Computed values

PmSe in Fm-3m by r²SCAN+rVV10, with independent particles → imaginary refractive index k of the film at 365 nm 0.35, optical constant n of the film at a wavelength of 365 nm 1.83
TaRuB in Pmma by r²SCAN, with independent particles → imaginary refractive index k of the film at 365 nm 3.16, optical constant n of the film at a wavelength of 365 nm 3.61
SrLaFeRuO₆ in Pc by r²SCAN with the gap of HSE06, with independent particles → imaginary refractive index k of the film at 365 nm 0.57, optical constant n of the film at a wavelength of 365 nm 2.27
PbTiS₂ in R3̄m by r²SCAN+rVV10, with independent particles → imaginary refractive index k of the film at 365 nm 1.47, optical constant n of the film at a wavelength of 365 nm 2.21
Gd₃BiO₃ in C2/m by r²SCAN with the gap of HSE06, with independent particles → imaginary refractive index k of the film at 365 nm 1.41, optical constant n of the film at a wavelength of 365 nm 2.81
SrRh2P2 in I4/mmm by r²SCAN, with independent particles → imaginary refractive index k of the film at 365 nm 1.87, optical constant n of the film at a wavelength of 365 nm 2.39
KNd3Te4 in R-3m by r²SCAN+rVV10, with independent particles → imaginary refractive index k of the film at 365 nm 0.96, optical constant n of the film at a wavelength of 365 nm 2.68
FeVMoO₇ in P1̄ by r²SCAN+U with the gap of HSE06, with independent particles → imaginary refractive index k of the film at 365 nm 0.00, optical constant n of the film at a wavelength of 365 nm 2.42
MgGa in I4₁/a by r²SCAN, with independent particles → imaginary refractive index k of the film at 365 nm 4.13, optical constant n of the film at a wavelength of 365 nm 1.23
Cu₂SnTe₂Se in Imm2 by r²SCAN+rVV10, with independent particles → imaginary refractive index k of the film at 365 nm 1.58, optical constant n of the film at a wavelength of 365 nm 2.83
CaW2B6 in Immm by r²SCAN, with independent particles → imaginary refractive index k of the film at 365 nm 1.80, optical constant n of the film at a wavelength of 365 nm 2.69
UOsGa₃ in Pm3̄m by r²SCAN, with independent particles → imaginary refractive index k of the film at 365 nm 2.35, optical constant n of the film at a wavelength of 365 nm 3.03
V₆AlSn in Pm3̄ by r²SCAN, with independent particles → imaginary refractive index k of the film at 365 nm 3.14, optical constant n of the film at a wavelength of 365 nm 2.45
K₃LiIrO₄ in C2/c by r²SCAN with the gap of HSE06, with independent particles → imaginary refractive index k of the film at 365 nm 0.08, optical constant n of the film at a wavelength of 365 nm 2.07
Mn₃Fe₄V₆O₂₄ in P1̄ by r²SCAN+U+rVV10 with the gap of HSE06, with independent particles → imaginary refractive index k of the film at 365 nm 0.25, optical constant n of the film at a wavelength of 365 nm 2.60
Ag₇Te₃S in Cm by r²SCAN+rVV10, with independent particles → imaginary refractive index k of the film at 365 nm 1.65, optical constant n of the film at a wavelength of 365 nm 3.04